- a-SiO2 with OH coverage of 4.1 nm⁻², surface Si atom (bonded to 3 O, and to F of the adsorbate; 3.6 Å below the adsorbate-free surface's top heavy atom) beside reacted WF6 (split into F5W (on O) and F (on Si)), at a coverage of 0.69/nm²: r²SCAN+rVV10 (remark: one small patch, and a learned potential made the glass; the surface is metastable, as it has a lower form; other products may be lower) shortest bond length Si-O 1.60 Å, longest bond length Si-O 1.61 Å, bond length Si-F (to the adsorbate) 1.59 Å